Calculations on the reaction CCHCHCHCC* + O* → CCCHCHCC* + OH* on the Ir(100) surface with RPBE//rev-vdW-DF2 yield an activation barrier from reactants adsorbed at infinite separation of 1.51 eV.
Calculations on the formation of HCl* and Al* from AlCl* and H* on the Al-terminated Ni2Al3 (10-11) facet with optB88-vdW//rev-vdW-DF2 (remark: the same calculation in rev-vdW-DF2 missed its lab check; probably too high; only an estimate, as no saddle converged) yield an activation barrier from reactants adsorbed at infinite separation of 2.40 eV.
With optB88-vdW//rev-vdW-DF2, we obtain for the Si-terminated HfSi(210) (axes b < c < a) step HfF* + H* → Hf* + HF* (remark: the same calculation in rev-vdW-DF2 missed its lab check; a lower minimum lies just before the saddle) an activation barrier from reactants adsorbed at infinite separation of 2.64 eV.
With RPBE//rev-vdW-DF2, we obtain for the surface reaction H2O* + I* ⟶ HI* + OH* on the Co/Si-terminated CoSi2(110) slab an activation barrier from reactants adsorbed at infinite separation of 0.68 eV.
With RPBE//rev-vdW-DF2, we obtain for the reaction Ru(cymene)(tmm)* + O* → Ru(tmm)* + cyclo[C(CH(CH3)2)CH(O)CHC(CH3)CHCH]* on Ru(0001) precovered with 7.5 O per nm² (1.59 nm² cell, cymene: p-cymene, tmm: trimethylenemethane) (remark: only an estimate, as no saddle converged) an activation barrier from reactants adsorbed at infinite separation of 3.72 eV.
With RPBE//rev-vdW-DF2, we obtain for the surface reaction NH3* + F* ⟶ NH2* + HF* on the Al/Ru-terminated RuAl(110) slab an activation barrier from reactants adsorbed at infinite separation of 1.24 eV.
With r²SCAN+rVV10//rev-vdW-DF2, we obtain for the surface step BH3* + F* → BH2* + HF* on an Rh(111) slab carrying 11.9 preadsorbed F atoms per nm² (cell cross-section 1.01 nm^2) (remark: the same calculation in rev-vdW-DF2 missed its lab check on clean surfaces' barriers; only an estimate, as no saddle converged; the slab's lower magnetic state isn't used) an activation barrier from reactants adsorbed at infinite separation of 0.59 eV.
With r²SCAN+rVV10//rev-vdW-DF2, we obtain for the reaction TiI4* + H* → TiI3* + HI* on Al-terminated Al3Ti(110) precovered with 17.1 H per nm² (1.4 nm² cell) (remark: the same calculation in rev-vdW-DF2 missed its lab check on clean surfaces' barriers; the surface itself rearranges; the layer rearranges into a higher form than its reference, and a lower one may exist; an adsorbed state may be short-lived; it may split as it lands; close to its periodic image, so may depend on the cell's size; the search may have missed a lower arrangement of the layer) an activation barrier from reactants adsorbed at infinite separation of 1.52 eV.
With rev-vdW-DF2, we obtain for cyclo[CCCH2CHCCHCH2CH]_ad + O_ad → cyclo[CCCHCH2CHCCHCH]_ad + OH_ad on the (111) surface of Pt (remark: this method missed its lab check) an activation barrier from reactants adsorbed at infinite separation of 1.49 eV.
With r²SCAN+rVV10//rev-vdW-DF2, we obtain for the reaction MoCp2Cl2* + Zn* → MoCp2Cl* + ZnCl* on Mo(110) (remark: the same calculation in rev-vdW-DF2 missed its lab check; the barrier may be far too high, as the path may not begin at the reactant's lowest pose; DFT didn't follow the whole path) an activation barrier from reactants adsorbed at infinite separation of 1.80 eV.
With r²SCAN+rVV10//rev-vdW-DF2, we obtain for the reaction Ni(tmeda)Cl2* + AlH(CH3)2* → Ni(tmeda)Cl* + AlH(CH3)2Cl* on Al-terminated NiAl(100) (tmeda: tetramethylethylenediamine) (remark: the same calculation in rev-vdW-DF2 missed its lab check; the barrier may be far too high, as the path may not begin at the reactant's lowest pose; only an estimate, as no saddle converged) an activation barrier from reactants adsorbed at infinite separation of 0.35 eV.
With RPBE//rev-vdW-DF2, we obtain for the TaCl5* + Si* → TaCl4* + SiCl* step on Si-terminated TaSi2(10-12) bearing a Si precoverage of 11.8 atoms per nm² (cell cross-section 1.53 nm^2) (remark: a ligand has nearly left the adsorbed molecule; the surface itself rearranges) an activation barrier from reactants adsorbed at infinite separation of 0.57 eV.
Calculations on the reaction Hf(N(CH3)2)3Cp(NH)* + H* → Hf(N(CH3)2)2Cp(NH)* + HN(CH3)2* on Hf/N-terminated HfN(100) with RPBE//rev-vdW-DF2 (remark: a much lower path may exist; only an estimate, as no saddle converged) yield an activation barrier from reactants adsorbed at infinite separation of 1.89 eV.
Calculations on the surface step TiF4* + H* → TiF3* + HF* on the Si-terminated (111) surface of C54 TiSi2 with 17.6 pre-adsorbed H per nm² (cell cross-section 1.36 nm^2) with rev-vdW-DF2 (remark: this method missed its lab check on clean surfaces' barriers; the surface itself rearranges; the layer has a lower arrangement that the search missed; the barrier may be too high, as the path starts above the reactants' lowest state; the layer rearranges into a higher form than its reference, and a lower one may exist; the search may have missed a lower arrangement of the layer; may include a further rebuilding of the surface; a lower path, on which other bonds change too, may exist; the barrier may be too low, as DFT didn't follow the whole path) yield an activation barrier from reactants adsorbed at infinite separation of 2.83 eV.
Calculations on the reaction Zr(CH3O)* + H* → Zr* + CH3OH* on Si-terminated ZrSi2(021) (axes c < a < b) with RPBE//rev-vdW-DF2 (remark: the path's real top is probably higher; only an estimate, as no saddle converged) yield an activation barrier from reactants adsorbed at infinite separation of 2.19 eV.
With optB88-vdW//rev-vdW-DF2, we obtain for the elementary step NH3(ads) + O(ads) → NH2(ads) + OH(ads) on D023-ZrAl3(110) (Al termination) (remark: the same calculation in rev-vdW-DF2 missed its lab check; the barrier may be too low, as DFT didn't follow the whole path) an activation barrier from reactants adsorbed at infinite separation of 0.78 eV.
With RPBE//rev-vdW-DF2, we obtain for the reaction Cu(acac)2* + H* → Cu(acac)* + Hacac* on Al/Cu-terminated θ-CuAl2(101) (Hacac: acetylacetone (enol), acac: acetylacetonate) (remark: the path may rise further; the barrier may be far too high, as the path may not begin at the reactant's lowest pose; only an estimate, as no saddle converged) an activation barrier from reactants adsorbed at infinite separation of 1.49 eV.
Calculations on the NbF5* + Si* → NbF4* + SiF* step on Si-terminated NbSi2(10-12) bearing a Si precoverage of 13.7 atoms per nm² (cell cross-section 1.53 nm^2) with rev-vdW-DF2 (remark: this method missed its lab check on clean surfaces' barriers; a ligand has nearly left the adsorbed molecule; the surface itself rearranges; the layer has a lower arrangement that the search missed) yield an activation barrier from reactants adsorbed at infinite separation of 0.59 eV.
Calculations on the reaction Si2H6* + Cl* → SiH3SiH2* + HCl* on Si-terminated Mo3Si(110) precovered with 8.9 Cl per nm² (1.35 nm² cell) with RPBE//rev-vdW-DF2 (remark: an adsorbed state may be short-lived; the layer rearranges into a higher form than its reference, and a lower one may exist; the barrier may be too high, as the path starts above the reactants' lowest state; the surface itself rearranges) yield an activation barrier from reactants adsorbed at infinite separation of 2.63 eV.
With RPBE//rev-vdW-DF2, we obtain for the AlH(CH3)2* + CuI* → AlH(CH3)2I* + Cu* reaction on η2-phase CuAl(001) (Al/Cu-terminated, b < c < a) an activation barrier from reactants adsorbed at infinite separation of 1.04 eV.
Calculations on the reaction WO(CH3)Cl3* + H* → WOCl3* + CH4* on the W(110) surface with rev-vdW-DF2 (remark: this method missed its lab check; the barrier may be far too high, as the path may not begin at the reactant's lowest pose) yield an activation barrier from reactants adsorbed at infinite separation of 1.21 eV.
With optB88-vdW//rev-vdW-DF2, we obtain for the reaction Si2H6* + Cl* → SiH3SiH2* + HCl* on Si-terminated tetragonal WSi2(112) precovered with 8.0 Cl per nm² (cell cross-section 1.24 nm^2) (remark: the same calculation in rev-vdW-DF2 missed its lab check on clean surfaces' barriers; the surface itself rearranges; the layer rearranges into a lower form than its reference; the layer has a lower arrangement that the search missed; the barrier may be too high, as the path starts above the reactants' lowest state; the layer rearranges into a higher form than its reference, and a lower one may exist; may include a further rebuilding of the surface) an activation barrier from reactants adsorbed at infinite separation of 2.29 eV.